Rb2Po (Fm-3m) | r2SCAN shifted to the HSE06 gap + SOC | α at 589 nm (direct transitions only): 4.7 per μm | ideal solar cell efficiency η (thickness L = 0.5 μm, direct absorption): 22.3 %
Cs2TlTcCl6 (cesium thallium technetium chloride) (Fm-3m) | r2SCAN+rVV10 shifted to the HSE06 gap | α at 589 nm (direct transitions only): 3.5 per μm | ideal solar cell efficiency η (thickness L = 0.5 μm, direct absorption): 9.6 %
AcUN3 (actinium uranium nitride) (Pm-3m) | r2SCAN shifted to the HSE06 gap + SOC | α at 589 nm (direct transitions only): 3.9 per μm | ideal solar cell efficiency η (thickness L = 0.5 μm, direct absorption): 18.4 %
A-site-ordered perovskite Mn4Cu3CaO12 | r2SCAN+U shifted to the HSE06 gap | α at 589 nm (direct transitions only): 0.10 per μm | ideal solar cell efficiency η (thickness L = 0.5 μm, direct absorption): 9.8 %
LiTiIrSi (F-43m) | r2SCAN shifted to the HSE06 gap | α at 589 nm (direct transitions only): 0.00 per μm | ideal solar cell efficiency η (thickness L = 0.5 μm, direct absorption): 10.0 %
HfRuIrAl (F-43m) | r2SCAN shifted to the HSE06 gap | α at 589 nm (direct transitions only): 60 per μm | ideal solar cell efficiency η (thickness L = 0.5 μm, direct absorption): 18.3 %
Bi2Pt2O7 (Fd-3m) | r2SCAN shifted to the HSE06 gap + SOC | α at 589 nm (direct transitions only): 0.17 per μm | ideal solar cell efficiency η (thickness L = 0.5 μm, direct absorption): 14.1 %
Ba-Ca-Ag-Bi compound BaCaAgBi (F-43m) | r2SCAN+rVV10 shifted to the HSE06 gap | α at 589 nm (direct transitions only): 26 per μm | ideal solar cell efficiency η (thickness L = 0.5 μm, direct absorption): 0.9 %
Rb2BiNpO6 (Fm-3m) | r2SCAN shifted to the HSE06 gap + SOC | α at 589 nm (direct transitions only): 0.00 per μm | ideal solar cell efficiency η (thickness L = 0.5 μm, direct absorption): 10.7 %
diberyllium carbide (Be2C) (Fm-3m) | r2SCAN shifted to the HSE06 gap | α at 589 nm (direct transitions only): 0.00 per μm | ideal solar cell efficiency η (thickness L = 0.5 μm, direct absorption): 0.0 %
PdSnS (palladium tin sulfide) (P213) | r2SCAN shifted to the HSE06 gap | α at 589 nm (direct transitions only): 46 per μm | ideal solar cell efficiency η (thickness L = 0.5 μm, direct absorption): 6.0 %
LaK2AtO6 (Fm-3m) | r2SCAN shifted to the HSE06 gap | α at 589 nm (direct transitions only): 0.00 per μm | ideal solar cell efficiency η (thickness L = 0.5 μm, direct absorption): 1.8 %
Sr4GeP4 (P-43n) | r2SCAN+rVV10 shifted to the HSE06 gap | α at 589 nm (direct transitions only): 2.8 per μm | ideal solar cell efficiency η (thickness L = 0.5 μm, direct absorption): 20.8 %
ScRhTe (scandium rhodium telluride) (F-43m) | r2SCAN shifted to the HSE06 gap | α at 589 nm (direct transitions only): 23 per μm | ideal solar cell efficiency η (thickness L = 0.5 μm, direct absorption): 30.7 %
Ba2MgPuO6 (barium magnesium plutonium oxide) (Fm-3m) | r2SCAN shifted to the HSE06 gap | α at 589 nm (direct transitions only): 0.00 per μm | ideal solar cell efficiency η (thickness L = 0.5 μm, direct absorption): 4.3 %
Fr-Au compound FrAu (Pm-3m) | r2SCAN shifted to the HSE06 gap | α at 589 nm (direct transitions only): 6.3 per μm | ideal solar cell efficiency η (thickness L = 0.5 μm, direct absorption): 13.2 %
PtSbP (P213) | r2SCAN shifted to the HSE06 gap | α at 589 nm (direct transitions only): 47 per μm | ideal solar cell efficiency η (thickness L = 0.5 μm, direct absorption): 16.0 %
BaU2N4 (barium uranium nitride) (Fd-3m) | r2SCAN shifted to the HSE06 gap | α at 589 nm (direct transitions only): 0.00 per μm | ideal solar cell efficiency η (thickness L = 0.5 μm, direct absorption): 12.2 %
CdRh2S4 (Fd-3m) | r2SCAN shifted to the HSE06 gap | α at 589 nm (direct transitions only): 0.00 per μm | ideal solar cell efficiency η (thickness L = 0.5 μm, direct absorption): 14.5 %
cubic caesium silver iron chloride | r2SCAN+U+rVV10 shifted to the HSE06 gap | α at 589 nm (direct transitions only): 0.00 per μm | ideal solar cell efficiency η (thickness L = 0.5 μm, direct absorption): 9.7 %
CoZr6Br15 (cobalt zirconium bromide) (Im-3m) | r2SCAN+rVV10 shifted to the HSE06 gap | α at 589 nm (direct transitions only): 17 per μm | ideal solar cell efficiency η (thickness L = 0.5 μm, direct absorption): 28.3 %
Cs2NaInI6 (cesium sodium indium iodide) (Fm-3m) | r2SCAN+rVV10 shifted to the HSE06 gap | α at 589 nm (direct transitions only): 2.2 per μm | ideal solar cell efficiency η (thickness L = 0.5 μm, direct absorption): 15.9 %
Li-Ta-Ir-Al compound LiTaIrAl (F-43m) | r2SCAN shifted to the HSE06 gap | α at 589 nm (direct transitions only): 4.7 per μm | ideal solar cell efficiency η (thickness L = 0.5 μm, direct absorption): 8.9 %
Rb2PaUS6 (Fm-3m) | r2SCAN+rVV10 shifted to the HSE06 gap | α at 589 nm (direct transitions only): 18 per μm | ideal solar cell efficiency η (thickness L = 0.5 μm, direct absorption): 29.1 %